Calculated properties

## aluminum monoselenide, nanosheet, under an in-plane biaxial strain of +1%
PBEsol results
lowest optical phonon at the zone centre (negative if imaginary): 57.90 cm⁻¹

## Na₃LuCl₆ [R3̄, no. 148]
PET-OMAD-S+D3(BJ) (machine-learned potential) results
lowest optical phonon at the zone centre (negative if imaginary): 53.12 cm⁻¹

## FePt₆Cd [P4/mmm, no. 123]
SevenNet-l3i5 (machine-learned potential) results
lowest optical phonon at the zone centre (negative if imaginary): 79.97 cm⁻¹

## Zr₃Se₂ [I4/mmm, no. 139]
GFN1-xTB (tight binding) results
remark: doubtful: it relaxed to a cell whose proportions differ from the given one's by over 8%
lowest optical phonon at the zone centre (negative if imaginary): 56.47 cm⁻¹